DFT results

crystal; symmetry; method; remark; result; observed
Sb2PS2; C2/m, #12; rVV10; -; "G_H 21.14 GPa; VRH-averaged elastic modulus E 52.67 GPa; highest Γ-point phonon frequency of the simulation cell 415.5 cm⁻¹; ν_H 0.246"; -
anatase TiO2; -; GGA-PBEsol; -; "G_H 57.22 GPa; VRH-averaged elastic modulus E 156.0 GPa; elastic constant C11 357.5 GPa; elastic constant C12 153.2 GPa; elastic constant C13 148.8 GPa; elastic constant C33 192.6 GPa"; TiO2 (rutile, P42/mnm): shear modulus 108.1 GPa, Young's modulus 283 GPa (ceramic)
Cs2ZnCl2Br2; I4/mmm, #139; LDA; -; "G_H 7.60 GPa; VRH-averaged elastic modulus E 20.70 GPa; elastic constant C11 41.19 GPa; elastic constant C12 17.97 GPa; elastic constant C13 15.12 GPa"; -
Mg2ZrCu; P4/mmm, #123; SevenNet-0 (machine-learned potential); doubtful: it relaxed to a cell whose proportions differ from the given one's by over 8%; "G_H 18.78 GPa; VRH-averaged elastic modulus E 51.54 GPa; elastic constant C11 74.90 GPa; elastic constant C12 56.49 GPa; elastic constant C13 67.70 GPa; elastic constant C33 90.02 GPa"; -
Bi4As2S3; P-3m1, #164; PET-MAD-S 1.6+D3(BJ) (machine-learned potential); -; "G_H 23.22 GPa; VRH-averaged elastic modulus E 59.41 GPa; elastic constant C11 92.62 GPa; elastic constant C12 30.54 GPa; elastic constant C13 31.00 GPa; elastic constant C33 50.64 GPa"; -
W10CuAg; Immm, #71; PET-OMat-S (machine-learned potential); -; "G_H 82.19 GPa; VRH-averaged elastic modulus E 222.2 GPa; highest Γ-point phonon frequency of the simulation cell 197.5 cm⁻¹; mixing enthalpy with respect to Cmmm W5Ag and Cmmm W5Cu 0.778 meV per atom; ν_H 0.352; longitudinal sound speed in the polycrystalline material 4.558 km/s"; -
Al3GaP2Sb2; Pm, #6; PET-MAD-S 1.6 (machine-learned potential); -; "G_H 36.44 GPa; VRH-averaged elastic modulus E 92.00 GPa; highest Γ-point phonon frequency of the simulation cell 410.4 cm⁻¹; mixing enthalpy with respect to Pmc21 Al2PSb and Pmc21 Ga2PSb -1.288 meV per atom; ν_H 0.262; estimated Vickers hardness (empirical correlation) 5.503 GPa"; -
Ca3ZnO4; Pm, #6; MACE-MPA-0 (machine-learned potential); -; "G_H 31.46 GPa; VRH-averaged elastic modulus E 83.41 GPa; ν_H 0.326; longitudinal sound speed in the polycrystalline material 6.066 km/s; v_t (polycrystal) 3.085 km/s; Debye temperature derived from elastic moduli 411.3 K"; -
VCr7; I4/mmm; PET-OMat-S (machine-learned potential); -; "G_H 106.6 GPa; VRH-averaged elastic modulus E 274.6 GPa; elastic constant C11 350.0 GPa; elastic constant C12 185.8 GPa; elastic constant C13 113.8 GPa; elastic constant C33 421.0 GPa"; -
Zr3RhIn3Ge2; P-62m, #189; PET-MAD-S 1.6 (machine-learned potential); doubtful: the cell is unstable against strain in DFT; "G_H 36.32 GPa; VRH-averaged elastic modulus E 98.32 GPa; elastic constant C11 143.6 GPa; elastic constant C12 95.65 GPa; elastic constant C13 91.91 GPa; elastic constant C33 161.3 GPa"; -
Mg2Zn2S3Te; P3m1, #156; PET-OMAD-S (machine-learned potential); -; "G_H 20.50 GPa; VRH-averaged elastic modulus E 54.79 GPa; elastic constant C11 82.46 GPa; elastic constant C12 43.65 GPa; elastic constant C13 37.03 GPa; elastic constant C33 103.3 GPa"; -
Cs3HF2; P-3m1, #164; LDA; -; "G_H 10.50 GPa; VRH-averaged elastic modulus E 27.46 GPa; elastic constant C11 36.90 GPa; elastic constant C12 14.56 GPa; elastic constant C13 19.54 GPa"; -
HfAu5Al; P4/mmm, #123; SevenNet-0 (machine-learned potential); doubtful: it relaxed to a cell whose proportions differ from the given one's by over 8%; "G_H 12.50 GPa; VRH-averaged elastic modulus E 36.17 GPa; elastic constant C11 137.7 GPa; elastic constant C12 112.1 GPa; elastic constant C13 105.6 GPa; elastic constant C33 117.7 GPa"; -
B3As2Sb; P3m1, #156; GGA-PBEsol; -; "G_H 107.6 GPa; VRH-averaged elastic modulus E 251.0 GPa; elastic constant C11 277.1 GPa; elastic constant C12 53.21 GPa; elastic constant C13 41.06 GPa"; -
Mg6AgGa2; P-62m; PET-OMat-S (machine-learned potential); -; "G_H 25.23 GPa; VRH-averaged elastic modulus E 64.24 GPa; elastic constant C11 89.89 GPa; elastic constant C12 34.44 GPa; elastic constant C13 25.37 GPa; elastic constant C33 76.82 GPa"; -
In6GaSb2As5; R3m, #160; GGA-PBEsol; -; "G_H 25.24 GPa; VRH-averaged elastic modulus E 65.27 GPa; elastic constant C11 90.76 GPa; elastic constant C12 36.01 GPa; elastic constant C13 30.14 GPa; elastic constant C33 98.65 GPa"; -
Na2Ba2BiSb; P-4m2, #115; GGA-PBEsol; -; "G_H 9.38 GPa; VRH-averaged elastic modulus E 24.73 GPa; elastic constant C11 34.57 GPa; elastic constant C12 19.13 GPa; elastic constant C13 14.26 GPa"; -
NaGaIn2Cl6; R-3, #148; PET-MAD-S 1.6 (machine-learned potential); -; "G_H 5.83 GPa; VRH-averaged elastic modulus E 15.98 GPa; ν_H 0.370; longitudinal sound speed in the polycrystalline material 2.878 km/s; v_t (polycrystal) 1.308 km/s; Debye temperature derived from elastic moduli 148.1 K"; -
MgGeN2; R3m, #160; PET-OMat-S (machine-learned potential); -; "G_H 69.36 GPa; VRH-averaged elastic modulus E 175.7 GPa; elastic constant C11 239.1 GPa; elastic constant C12 84.09 GPa; elastic constant C13 49.20 GPa; elastic constant C33 283.9 GPa"; -
Fe3Ni2; C2/m, #12; EAM (force field); -; "G_H 50.36 GPa; VRH-averaged elastic modulus E 135.5 GPa; ν_H 0.346; longitudinal sound speed in the polycrystalline material 5.118 km/s; v_t (polycrystal) 2.485 km/s; Debye temperature derived from elastic moduli 367.2 K"; Fe0.60Ni0.40 (alloy, Fm-3m): shear modulus 72 GPa (paramagnetic-state modulus)
Mn2FeCoAl8; I4/mmm, #139; MACE-MPA-0 (machine-learned potential); -; "G_H 88.92 GPa; VRH-averaged elastic modulus E 221.2 GPa; highest Γ-point phonon frequency of the simulation cell 416.0 cm⁻¹; mixing enthalpy with respect to P4/mmm MnFeAl4 and P4/mmm MnCoAl4 -6.578 meV per atom; ν_H 0.244; longitudinal sound speed in the polycrystalline material 7.396 km/s"; -
Cd2HgMgS4; Pmm2, #25; GGA-PBEsol; -; "G_H 17.20 GPa; VRH-averaged elastic modulus E 47.08 GPa; ν_H 0.369; longitudinal sound speed in the polycrystalline material 4.093 km/s; v_t (polycrystal) 1.866 km/s"; -
CsAuTe3; C2/c, #15; PET-OMat-S (machine-learned potential); -; "G_H 6.22 GPa; VRH-averaged elastic modulus E 15.79 GPa; highest Γ-point phonon frequency of the simulation cell 176.8 cm⁻¹; ν_H 0.271; longitudinal sound speed in the polycrystalline material 1.840 km/s; v_t (polycrystal) 1.032 km/s"; -
LiCaCoH6; F-43m; LDA; -; "G_H 33.63 GPa; VRH-averaged elastic modulus E 83.72 GPa; elastic constant C11 105.1 GPa; elastic constant C12 29.42 GPa; elastic constant C44 31.08 GPa"; -